When Mn_Ga-B_Ga in GaN (gallium nitride) (charge state +1, C1 symmetry) is calculated with HSE06 at r²SCAN's lattice, the interatomic distance d_B–N from the defect B, averaged over 4 adjacent N atoms is 1.656 Å. When interstitial B in BN (F-43m) (charge +3, Td symmetry) is calculated with HSE06 at r²SCAN's lattice, the interatomic distance d_B–N from the defect B, averaged over 4 adjacent N atoms is 1.518 Å.